## zircon-type HfO4Si, point defect Fe_Hf, total spin moment of 6 μB in the 0 charge state and 5 μB in the -1 charge state
DD-r²SCAN results
remark: the spin is unsure; such values missed their lab check
effective vibrational energy ħΩ of the charge 0 state along the 0/-1 configuration coordinate: 32 meV
energy released on relaxing charge state -1 from the equilibrium geometry of charge state 0 to its own: 1.55 eV
mean number of phonons emitted (Huang–Rhys factor) on relaxing in charge state -1 from the charge 0 geometry: 42
effective vibrational energy ħΩ of the charge -1 state along the 0/-1 configuration coordinate: 32 meV
luminescence band width at 0 K for capture of an electron by the defect with charge 0: 0.60 eV

## beta-Ga2O3 (C2/m), Ca on Ga's site, on the Ga site with 6 O neighbours at a mean 2.00 Å, net spin 1 μB at charge 0 and 0 μB at charge -1
r²SCAN results
remark: such values missed their lab check
effective vibrational energy ħΩ of the charge 0 state along the 0/-1 configuration coordinate: 28 meV
energy released on relaxing charge state -1 from the equilibrium geometry of charge state 0 to its own: 0.39 eV
mean number of phonons emitted (Huang–Rhys factor) on relaxing in charge state -1 from the charge 0 geometry: 6.2
effective vibrational energy ħΩ of the charge -1 state along the 0/-1 configuration coordinate: 36 meV
luminescence band width at 0 K for capture of an electron by the defect with charge 0: 0.39 eV

## α-quartz O2Si (P3221, #154), point defect F_i, spin-polarized, total moment 0 μB at charge state +1 and 1 μB at charge state 0, not the lowest-energy structure but a metastable one at charge state +1
DD-r²SCAN results
remark: the same atoms are lower as another defect; one vibration describes it poorly; such values missed their lab check
effective vibrational energy ħΩ of the charge +1 state along the +1/0 configuration coordinate: 46 meV
mean number of phonons emitted (Huang–Rhys factor) on relaxing in charge state 0 from the charge +1 geometry: 230
effective vibrational energy ħΩ of the charge 0 state along the +1/0 configuration coordinate: 26 meV
luminescence band width at 0 K for capture of an electron by the defect with charge +1: 1.22 eV

## GaInO4Zn (P2/m, #10), Al_Ga–V_Zn pair, ordered cation arrangement, net magnetization 0 μB (q = 0), 1 μB (q = -1), local-minimum rather than ground-state structure for q = 0
r²SCAN results
remark: one charge is never the lowest (negative U); may be a broken-symmetry spin state; such values missed their lab check
effective vibrational energy ħΩ of the charge 0 state along the 0/-1 configuration coordinate: 24 meV
energy released on relaxing charge state -1 from the equilibrium geometry of charge state 0 to its own: 0.34 eV
mean number of phonons emitted (Huang–Rhys factor) on relaxing in charge state -1 from the charge 0 geometry: 6.3
effective vibrational energy ħΩ of the charge -1 state along the 0/-1 configuration coordinate: 30 meV
luminescence band width at 0 K for capture of an electron by the defect with charge 0: 0.34 eV